First-principles data

At the phonons alone in r2SCAN, at 300 K level, Zr4CuO2 in Cmcm, #63 shows an electron mean free path λ at 300 K (r2SCAN, with any SOC correction) of 3.6 nm and an intrinsic (phonon-limited) resistivity ρ at 300 K of 54.71 μΩ-cm.

At the the Boltzmann equation for a metal (on r2SCAN's electron-phonon coupling, with PBEsol's spin-orbit correction) level, Hf2ZnN in Cmcm shows an electron mean free path λ at 300 K (r2SCAN, with any SOC correction) of 3.6 nm, a r2SCAN electron-phonon resistivity at 300 K, SOC-corrected where applicable of 65.40 μΩ-cm, an electrical resistivity of a square nanowire 8 nm wide at 300 K (r2SCAN, with any SOC correction) of 50.2 μΩ-cm, a Drude relaxation time at 300 K (r2SCAN, with any spin-orbit correction) of 6.6 fs, a resistivity anisotropy ρ_max/ρ_min (r2SCAN, with any spin-orbit correction) of 2.26 and a phonon-limited resistivity at 300 K along the most conductive direction (r2SCAN, with any spin-orbit correction) of 42.13 μΩ-cm.

According to the Boltzmann equation for a metal (on r2SCAN's electron-phonon coupling, with PBEsol's spin-orbit correction), Ta2Mo2C3 in C2/m, #12 has an electron mean free path λ at 300 K (r2SCAN, with any SOC correction) of 3.2 nm, a r2SCAN electron-phonon resistivity at 300 K, SOC-corrected where applicable of 49.61 μΩ-cm, an electrical resistivity of a square nanowire 8 nm wide at 300 K (r2SCAN, with any SOC correction) of 59.5 μΩ-cm, a Drude relaxation time at 300 K (r2SCAN, with any spin-orbit correction) of 6.4 fs, an electrical resistivity anisotropy ratio (max/min) of 1.35 and a phonon-limited resistivity along the most conductive direction at 300 K of 44.34 μΩ-cm.

At the phonons alone in r2SCAN, at 300 K level, Sm3Mg2In in P-3m1, #164 shows an electron mean free path λ at 300 K (r2SCAN, with any SOC correction) of 1.8 nm and a r2SCAN electron-phonon resistivity at 300 K, SOC-corrected where applicable of 148.42 μΩ-cm.

At the the Boltzmann equation for a metal (on r2SCAN's electron-phonon coupling, with PBEsol's spin-orbit correction) level, Sc3In2Te6 in C2/m, #12 shows an electron mean free path λ at 300 K (r2SCAN, with any SOC correction) of 5.6 nm, an intrinsic (phonon-limited) resistivity ρ at 300 K of 100.00 μΩ-cm, an electrical resistivity of a square nanowire 8 nm wide at 300 K (r2SCAN, with any SOC correction) of 130.0 μΩ-cm, a Drude relaxation time at 300 K (r2SCAN, with any spin-orbit correction) of 10.7 fs, a resistivity anisotropy ρ_max/ρ_min (r2SCAN, with any spin-orbit correction) of 1.17 and a phonon-limited resistivity at 300 K along the most conductive direction (r2SCAN, with any spin-orbit correction) of 91.06 μΩ-cm.

At the the Boltzmann equation for a metal (on r2SCAN's electron-phonon coupling, with PBEsol's spin-orbit correction) level, Zr6ZnSn in Pm-3, #200 shows an electron mean free path λ at 300 K (r2SCAN, with any SOC correction) of 2.4 nm, a r2SCAN electron-phonon resistivity at 300 K, SOC-corrected where applicable of 71.43 μΩ-cm, an electrical resistivity of a square nanowire 8 nm wide at 300 K (r2SCAN, with any SOC correction) of 89.5 μΩ-cm, a Drude relaxation time at 300 K of 6.03 fs, a resistivity anisotropy ρ_max/ρ_min (r2SCAN, with any spin-orbit correction) of 1.00 and a phonon-limited resistivity at 300 K along the most conductive direction (r2SCAN, with any spin-orbit correction) of 71.43 μΩ-cm.

At the the Boltzmann equation for a metal (on r2SCAN's electron-phonon coupling, with PBEsol's spin-orbit correction) level, TaMo in Cmmm shows an electron mean free path λ at 300 K (r2SCAN, with any SOC correction) of 10.3 nm, a r2SCAN electron-phonon resistivity at 300 K, SOC-corrected where applicable of 7.29 μΩ-cm, an electrical resistivity of a square nanowire 8 nm wide at 300 K (r2SCAN, with any SOC correction) of 13.1 μΩ-cm, a Drude relaxation time at 300 K (r2SCAN, with any spin-orbit correction) of 11.2 fs, an electrical resistivity anisotropy ratio (max/min) of 1.14 and a phonon-limited resistivity along the most conductive direction at 300 K of 6.78 μΩ-cm.

According to phonons alone in r2SCAN, at 300 K, LiBeB in P21/m has an electron mean free path λ at 300 K (r2SCAN, with any SOC correction) of 22.3 nm and a r2SCAN electron-phonon resistivity at 300 K, SOC-corrected where applicable of 12.67 μΩ-cm.

According to the Boltzmann equation for a metal (on r2SCAN's electron-phonon coupling, with PBEsol's spin-orbit correction), LaIrGeSi2 in I4mm, #107 has an electron mean free path λ at 300 K (r2SCAN, with any SOC correction) of 8.5 nm, an intrinsic (phonon-limited) resistivity ρ at 300 K of 29.72 μΩ-cm, an electrical resistivity of a square nanowire 8 nm wide at 300 K (r2SCAN, with any SOC correction) of 45.5 μΩ-cm, a Drude relaxation time at 300 K (r2SCAN, with any spin-orbit correction) of 13.3 fs, a resistivity anisotropy ρ_max/ρ_min (r2SCAN, with any spin-orbit correction) of 1.20 and a phonon-limited resistivity at 300 K along the most conductive direction (r2SCAN, with any spin-orbit correction) of 26.48 μΩ-cm.

At the the Boltzmann equation for a metal (on r2SCAN's electron-phonon coupling, with PBEsol's spin-orbit correction) level, Sc4Bi3Se in Cmmm, #65 shows an electron mean free path λ at 300 K (r2SCAN, with any SOC correction) of 7.4 nm, an intrinsic (phonon-limited) resistivity ρ at 300 K of 35.56 μΩ-cm, an electrical resistivity of a square nanowire 8 nm wide at 300 K (r2SCAN, with any SOC correction) of 51.5 μΩ-cm, a Drude relaxation time at 300 K (r2SCAN, with any spin-orbit correction) of 13.6 fs, a resistivity anisotropy ρ_max/ρ_min (r2SCAN, with any spin-orbit correction) of 1.13 and a phonon-limited resistivity at 300 K along the most conductive direction (r2SCAN, with any spin-orbit correction) of 33.51 μΩ-cm.

According to the Boltzmann equation for a metal (on r2SCAN's electron-phonon coupling, with PBEsol's spin-orbit correction), Si2Te3 in P-31m, #162 has an electron mean free path λ at 300 K (r2SCAN, with any SOC correction) of 5.8 nm, a r2SCAN electron-phonon resistivity at 300 K, SOC-corrected where applicable of 152.66 μΩ-cm, an electrical resistivity of a square nanowire 8 nm wide at 300 K (r2SCAN, with any SOC correction) of 169.6 μΩ-cm, a Drude relaxation time at 300 K (r2SCAN, with any spin-orbit correction) of 6.4 fs, an electrical resistivity anisotropy ratio (max/min) of 3.26 and a phonon-limited resistivity along the most conductive direction at 300 K of 117.41 μΩ-cm.

According to phonons alone in r2SCAN, at 300 K, Sc2MgSi2 in P4/mbm, #127 has an electron mean free path λ at 300 K (r2SCAN, with any SOC correction) of 10.2 nm and a r2SCAN electron-phonon resistivity at 300 K, SOC-corrected where applicable of 29.42 μΩ-cm.

At the phonons alone in r2SCAN, at 300 K level, Y3C in Immm, #71 shows an electron mean free path λ at 300 K (r2SCAN, with any SOC correction) of 2.1 nm and a r2SCAN electron-phonon resistivity at 300 K, SOC-corrected where applicable of 97.68 μΩ-cm.

At the phonons alone in r2SCAN, at 300 K level, Nb3C in Pmmn shows an electron mean free path λ at 300 K (r2SCAN, with any SOC correction) of 6.3 nm and an intrinsic (phonon-limited) resistivity ρ at 300 K of 26.39 μΩ-cm.

According to the Boltzmann equation for a metal (on r2SCAN's electron-phonon coupling, with PBEsol's spin-orbit correction), Hf2NbSi2 in P4/mbm has an electron mean free path λ at 300 K (r2SCAN, with any SOC correction) of 12.5 nm, an intrinsic (phonon-limited) resistivity ρ at 300 K of 16.48 μΩ-cm, an electrical resistivity of a square nanowire 8 nm wide at 300 K (r2SCAN, with any SOC correction) of 41.5 μΩ-cm, a Drude relaxation time at 300 K (r2SCAN, with any spin-orbit correction) of 22.8 fs, a resistivity anisotropy ρ_max/ρ_min (r2SCAN, with any spin-orbit correction) of 1.19 and a phonon-limited resistivity at 300 K along the most conductive direction (r2SCAN, with any spin-orbit correction) of 15.62 μΩ-cm.

At the the Boltzmann equation for a metal (on r2SCAN's electron-phonon coupling, with PBEsol's spin-orbit correction) level, FeB-type HfSi in Pnma, #62 shows an electron mean free path λ at 300 K (r2SCAN, with any SOC correction) of 18.2 nm, a r2SCAN electron-phonon resistivity at 300 K, SOC-corrected where applicable of 24.23 μΩ-cm, an electrical resistivity of a square nanowire 8 nm wide at 300 K (r2SCAN, with any SOC correction) of 63.6 μΩ-cm, a Drude relaxation time at 300 K (r2SCAN, with any spin-orbit correction) of 35.0 fs, a resistivity anisotropy ρ_max/ρ_min (r2SCAN, with any spin-orbit correction) of 1.28 and a phonon-limited resistivity at 300 K along the most conductive direction (r2SCAN, with any spin-orbit correction) of 21.61 μΩ-cm.

According to the Boltzmann equation for a metal (on r2SCAN's electron-phonon coupling, with PBEsol's spin-orbit correction), YHfGa6 in P4/mmm, #123 has an electron mean free path λ at 300 K (r2SCAN, with any SOC correction) of 9.2 nm, a r2SCAN electron-phonon resistivity at 300 K, SOC-corrected where applicable of 17.72 μΩ-cm, an electrical resistivity of a square nanowire 8 nm wide at 300 K (r2SCAN, with any SOC correction) of 36.2 μΩ-cm, a Drude relaxation time at 300 K (r2SCAN, with any spin-orbit correction) of 8.5 fs, an electrical resistivity anisotropy ratio (max/min) of 1.05 and a phonon-limited resistivity along the most conductive direction at 300 K of 17.20 μΩ-cm.

According to phonons alone in r2SCAN, at 300 K, V3S in I-42m, #121 has an electron mean free path λ at 300 K (r2SCAN, with any SOC correction) of 1.3 nm and a r2SCAN electron-phonon resistivity at 300 K, SOC-corrected where applicable of 185.84 μΩ-cm.

According to the Boltzmann equation for a metal (on r2SCAN's electron-phonon coupling, with PBEsol's spin-orbit correction), Ca3PtIn3Ge2 in P-62m, #189 has an electron mean free path λ at 300 K (r2SCAN, with any SOC correction) of 10.4 nm, an intrinsic (phonon-limited) resistivity ρ at 300 K of 36.31 μΩ-cm, an electrical resistivity of a square nanowire 8 nm wide at 300 K (r2SCAN, with any SOC correction) of 68.7 μΩ-cm, a Drude relaxation time at 300 K (r2SCAN, with any spin-orbit correction) of 14.6 fs, a resistivity anisotropy ρ_max/ρ_min (r2SCAN, with any spin-orbit correction) of 1.04 and a phonon-limited resistivity at 300 K along the most conductive direction (r2SCAN, with any spin-orbit correction) of 35.46 μΩ-cm.

At the phonons alone in r2SCAN, at 300 K level, Ca2LaGa4 in Immm, #71 shows an electron mean free path λ at 300 K (r2SCAN, with any SOC correction) of 4.5 nm and an intrinsic (phonon-limited) resistivity ρ at 300 K of 57.77 μΩ-cm.

At the the Boltzmann equation for a metal (on r2SCAN's electron-phonon coupling, with PBEsol's spin-orbit correction) level, Zr5AlPb3 in P6_3/mcm, #193 shows an electron mean free path λ at 300 K (r2SCAN, with any SOC correction) of 3.3 nm, a r2SCAN electron-phonon resistivity at 300 K, SOC-corrected where applicable of 85.32 μΩ-cm, an electrical resistivity of a square nanowire 8 nm wide at 300 K (r2SCAN, with any SOC correction) of 52.3 μΩ-cm, a Drude relaxation time at 300 K (r2SCAN, with any spin-orbit correction) of 9.5 fs, an electrical resistivity anisotropy ratio (max/min) of 3.67 and a phonon-limited resistivity along the most conductive direction at 300 K of 43.94 μΩ-cm.

According to phonons alone in r2SCAN, at 300 K, beta-Nb2C in P-31m, #162 has an electron mean free path λ at 300 K (r2SCAN, with any SOC correction) of 5.7 nm and a r2SCAN electron-phonon resistivity at 300 K, SOC-corrected where applicable of 37.78 μΩ-cm.

At the phonons alone in r2SCAN, at 300 K level, Mg5Rh6Ge in Immm, #71 shows an electron mean free path λ at 300 K (r2SCAN, with any SOC correction) of 19.1 nm and an intrinsic (phonon-limited) resistivity ρ at 300 K of 6.43 μΩ-cm.

At the the Boltzmann equation for a metal (on r2SCAN's electron-phonon coupling, with PBEsol's spin-orbit correction) level, NaIrO3 in Cmcm, #63 shows an electron mean free path λ at 300 K (r2SCAN, with any SOC correction) of 3.3 nm, an intrinsic (phonon-limited) resistivity ρ at 300 K of 74.61 μΩ-cm, an electrical resistivity of a square nanowire 8 nm wide at 300 K (r2SCAN, with any SOC correction) of 44.7 μΩ-cm, a Drude relaxation time at 300 K (r2SCAN, with any spin-orbit correction) of 12.4 fs, a resistivity anisotropy ρ_max/ρ_min (r2SCAN, with any spin-orbit correction) of 114.91 and a phonon-limited resistivity at 300 K along the most conductive direction (r2SCAN, with any spin-orbit correction) of 41.00 μΩ-cm.